DFT results

r2SCAN predicts that Y2NiPd (Pmn21) has a ⟨q_Bader⟩(Y) of 1.57 e, a ⟨q_Bader⟩(Ni) of -1.40 e and a ⟨q_Bader⟩(Pd) of -1.74 e. r2SCAN+rVV10 predicts that KTl2In3Br6 (C2/m) has an avg. Bader vol. (K) of 21.1 Å3, an avg. Bader vol. (Tl) of 31.2 Å3, an avg. Bader vol. (In) of 29.8 Å3 and an avg. Bader vol. (Br) of 38.4 Å3. r2SCAN+rVV10 gives K2MgZr2Se6 (C2/m) a calculated direct gap Eg^dir of 1.92 eV. r2SCAN+U predicts that CaPuO2(SeO3)2 (P-1) has an energy above hull (E_hull) of 50 meV per atom and a mass density of 5.11 g/cm^3. r2SCAN gives CrRh4 (I4/mmm) a Cr 3d contribution to N(EF) in states per eV per Cr atom of 0.64 and a Rh 4d contribution to N(EF) in states per eV per Rh atom of 1.03. r2SCAN gives Ti2NbAlB8 (P6/mmm) a Drude plasma frequency of 4.05 eV, an RMS Fermi velocity of 4.88 ×10⁵ m/s, a product of resistivity and mean free path of 16.6 ×10⁻¹⁶ Ω m², a lowest Drude plasma frequency of 3.61 eV, a maximum plasma energy ħω_p of 4.25 eV and a ρ0λ along the best axis of 13.9 ×10⁻¹⁶ Ω m². r2SCAN+U shifted to the HSE06 gap gives SrMnB2O5 (Pbca) a na(589 nm) of 1.74, a nb(589 nm) of 1.75 and a refractive index nc at 589 nm of 1.71. r2SCAN predicts that tetragonal diarsenic pentoxide has a conduction-band effective mass parallel to the ab plane of 0.42 mₑ and an electron effective mass along [001] of 0.38 mₑ. r2SCAN predicts that La2Pd4Sn3Sb (P-4m2) has an avg. Bader vol. (La) of 23.7 Å3, an avg. Bader vol. (Pd) of 22.3 Å3, an avg. Bader vol. (Sn) of 22.6 Å3 and an avg. Bader vol. (Sb) of 24.5 Å3. r2SCAN gives Pt6SnSb (P4/mmm) a reflectance at a wavelength of 450 nm of 59 %, a reflectance at a wavelength of 550 nm of 63 %, a reflectance at a wavelength of 633 nm of 57 % and a reflectance at a wavelength of 650 nm of 57 %. r2SCAN gives WCr5 (Cmmm) a logarithmic derivative of the magnetic moment with respect to volume of 2.21 and a bulk modulus B of 141 GPa. r2SCAN gives V3CSb (Cmcm) a volume of 13.7 Å³/atom.